Computed values

1. amorphous InGaZnO4 quenched at 270 K/ps, O atom (bonded to 2 In, 1 Ga and 1 Zn; 3.01 Å from the defect) at an O vacancy (charge 0; the missing O was bonded to 2 In and 1 Ga; nearest metals In at 1.7 Å, In at 2.1 Å, Ga at 2.4 Å, Ga at 3.1 Å and Ga at 3.4 Å): r²SCAN (remark: not checked against measurements; a learned potential made the glass; the structure isn't a minimum in HSE06; with the core hole its sign may differ) initial-state O 1s binding-energy shift (relative to its element's mean in the defect-free film) -0.22 eV, initial-state O 1s binding-energy shift (relative to the same atom without the defect) 0.10 eV
2. amorphous In-Ga-Zn oxide (In:Ga:Zn = 4:2:3), O atom (bonded to 2 In and 2 Zn; 3.25 Å from the defect) at interstitial H (charge +1; as a hydroxyl; nearest metals Zn at 2.4 Å, In at 2.5 Å, Zn at 2.5 Å, In at 2.6 Å and In at 2.6 Å): r²SCAN (remark: not checked against measurements; a learned potential made the glass; without the cell's charged background, about 0.2 eV higher per unit of positive charge; with the core hole its sign may differ) initial-state O 1s binding-energy shift (relative to its element's mean in the defect-free film) 0.27 eV, initial-state O 1s binding-energy shift (relative to the same atom without the defect) 0.01 eV